{"formula": "tetragonal AuCu2In", "sg": "P4/mmm, no. 123", "xc": "r²SCAN", "density of states within about 0.2 eV of the Fermi level [states/eV per atom]": 0.266, "Drude plasma energy (mean over directions) [eV]": 8.677, "Drude plasma energy (in the basal plane) [eV]": 8.701, "Drude plasma energy (along c) [eV]": 8.627, "resistivity times mean free path, ρλ (mean over directions) [10⁻¹⁶ Ω m²]": 8.448, "resistivity times mean free path, ρλ (in the basal plane) [10⁻¹⁶ Ω m²]": 8.523}
{"formula": "cubic Mg3Y", "sg": "Pm-3m, no. 221", "xc": "TM", "density of states within about 0.2 eV of the Fermi level [states/eV per atom]": 0.862, "mean Fermi velocity [10⁵ m/s]": 4.614}
{"formula": "tetragonal Ta2Ti5", "sg": "I4/mmm, no. 139", "xc": "r²SCAN", "density of states within about 0.2 eV of the Fermi level [states/eV per atom]": 1.891}
{"formula": "tetragonal Hg3SnSeTe3", "sg": "P4/mmm, no. 123", "case": "fixed Pb3SnSeTe3 cell", "xc": "OFR2", "density of states within about 0.2 eV of the Fermi level [states/eV per atom]": 0.537}
{"formula": "cubic MgYAg2", "sg": "Fm-3m, no. 225", "xc": "r²SCAN", "density of states within about 0.2 eV of the Fermi level [states/eV per atom]": 0.697, "mean Fermi velocity [10⁵ m/s]": 5.326, "Drude plasma energy (mean over directions) [eV]": 5.408, "resistivity times mean free path, ρλ (mean over directions) [10⁻¹⁶ Ω m²]": 10.78}
{"formula": "CrSi2-type tantalum digermanide", "xc": "rev-vdW-DF2", "density of states within about 0.2 eV of the Fermi level [states/eV per atom]": 0.377}
{"formula": "tetragonal V3Mo2", "sg": "I4/mmm, no. 139", "xc": "vdW-DF3-opt1", "density of states within about 0.2 eV of the Fermi level [states/eV per atom]": 0.958}
{"formula": "cubic AuCoP", "sg": "F-43m, no. 216", "xc": "r2SCAN+rVV10", "density of states within about 0.2 eV of the Fermi level [states/eV per atom]": 0.382, "mean Fermi velocity [10⁵ m/s]": 6.914, "spin polarisation near the Fermi level [%]": 10.36, "largest spin moment on one atom [μB]": 1.550}
{"formula": "rhombohedral LaPd2Al", "sg": "R-3m, no. 166", "xc": "r²SCAN", "density of states within about 0.2 eV of the Fermi level [states/eV per atom]": 0.523, "mean Fermi velocity [10⁵ m/s]": 5.475, "Drude plasma energy (mean over directions) [eV]": 5.240, "Drude plasma energy (in the basal plane) [eV]": 5.829, "Drude plasma energy (along c) [eV]": 3.796, "resistivity times mean free path, ρλ (mean over directions) [10⁻¹⁶ Ω m²]": 12.24}
{"formula": "tetragonal PdNiCuIn", "sg": "I-4m2, no. 119", "xc": "optB88-vdW", "density of states within about 0.2 eV of the Fermi level [states/eV per atom]": 0.323, "mean Fermi velocity [10⁵ m/s]": 7.865}
{"formula": "trigonal WVS3Se", "sg": "P3m1, no. 156", "xc": "rVV10", "density of states within about 0.2 eV of the Fermi level [states/eV per atom]": 0.330, "spin polarisation near the Fermi level [%]": -62.09, "shear modulus (Hill average) [GPa]": 32.04, "Young's modulus (Hill average) [GPa]": 80.32, "elastic constant C11 [GPa]": 186.3, "elastic constant C12 [GPa]": 47.71}
{"formula": "rhombohedral CoAgCu3", "sg": "R3m, no. 160", "xc": "HSE", "density of states within about 0.2 eV of the Fermi level [states/eV per atom]": 0.261, "spin polarisation near the Fermi level [%]": -12.70, "largest spin moment on one atom [μB]": 1.940}
{"formula": "cubic ScAg5", "sg": "F-43m, no. 216", "xc": "r²SCAN", "density of states within about 0.2 eV of the Fermi level [states/eV per atom]": 0.607}
{"formula": "HfZrS2Te2", "sg": "Cm", "xc": "rev-vdW-DF2", "density of states within about 0.2 eV of the Fermi level [states/eV per atom]": 0.130}
{"formula": "tetragonal Rh3Cu2In", "sg": "P4/mmm, no. 123", "case": "fixed Rh3Zn2In cell", "xc": "rev-vdW-DF2", "density of states within about 0.2 eV of the Fermi level [states/eV per atom]": 1.204, "spin polarisation near the Fermi level [%]": -26.38, "largest spin moment on one atom [μB]": 0.693}
{"formula": "ZrWGe2Si2", "sg": "P4mm", "xc": "HSE", "density of states within about 0.2 eV of the Fermi level [states/eV per atom]": 0.222}